Simulation summary

Crystal & Space group & System & Method & Remark & Formation energy [eV atom⁻¹] \\
\hline
germanium diphosphide & Pa-3 & - & DFT-PBEsol & - & 0.00 \\
V6CSb & R-3 & - & r²SCAN+SOC & doubtful: it includes the strain energy of another functional's geometry & -0.16 \\
NiRuIrMgC & Pmmm & - & MACE-MPA-0 (machine-learned potential) & - & -0.09 \\
Mo2VZrN4 & P3m1 & - & PET-MAD-S 1.6 (machine-learned potential) & - & -0.90 \\
Bi3La6PSe2 & C2/m & - & MACE-MPA-0 (machine-learned potential) & - & -1.46 \\
AlB4NP4 & R3m & - & DFT-HSE06 & - & -0.13 \\
PdFe3Co4 & P-6m2 & - & DFT-PBEsol & - & 0.10 \\
MnPt3O6 & Cmmm & - & DFT-r2SCAN & not the ground state & -0.94 \\
Sn3MoS7Te & P3m1 & - & vdW-DF3-opt2 & - & -0.43 \\
ZnK2Cl2Br2 & I4/mmm & - & DFT-HSE06 & doubtful: it includes the strain energy of another functional's geometry & -1.62 \\
Ti2RuNiP2 & I-42d & - & DFT-r2SCAN & - & -0.93 \\
Sr2AlBiO6 & I4/m & - & RPA@r²SCAN & - & -2.53 \\
Sn2Ag3Pd4 & C2/m & - & DFT-HSE06 & - & -0.44 \\
In2La4O & I4/mmm & - & DFT-PBEsol & - & -1.09 \\
double perovskite MoZnBa2O6 & - & - & RPA@r²SCAN & - & -2.57 \\
Sc3CuGa3Ge2 & P-62m & - & DFT-PBEsol & - & -0.65 \\
Ni3Mo7 & C2/m & - & DFT-PBEsol & - & 0.08 \\
Sn2AgCuPd4 & P4/nmm & - & DFT-PBEsol & - & -0.42 \\
Fe2Mn & Cmcm & - & PET-OMat-S (machine-learned potential) & - & 0.04 \\
CoRhMo2 & P4/mmm & - & r²SCAN+rVV10 & - & 0.00 \\
CsIBr & C2/m & C2/m ordering, 100% unlike pairs & DFT-PBEsol & - & -1.36 \\
Si3As4 & P-43m & - & WC & - & -0.01 \\
SnCr3O8 & P2 & - & DFT (LDA) & doubtful: it includes the strain energy of another functional's geometry & -2.13 \\
Pd5Fe3 & Cmmm & in the ferromagnetic phase & DFT-r2SCAN & - & -0.14 \\
Al3OsHf2 & P63/mmc & - & DFT-r2SCAN & - & -0.64 \\
TiSHCl & R3m & - & SevenNet-l3i5+D3(BJ) (machine-learned potential) & - & -1.23 \\
Ru2ScAs2 & I4/mmm & - & OFR2 & - & -0.56 \\
HfTiN2 & Pmmn & - & PET-OMat-S (machine-learned potential) & - & -1.79 \\
SnPd7 & Fm-3m & - & DFT-HSE06 & doubtful: it includes the strain energy of another functional's geometry & -0.39 \\
RhRb3H6 & Fm-3m & - & PET-MAD-S 1.6 (machine-learned potential) & - & -0.39 \\
GaScO3 & R-3c & - & SevenNet-l3i5 (machine-learned potential) & - & -2.51 \\
HgClI & P21/m & - & r²SCAN+rVV10 & - & -0.69 \\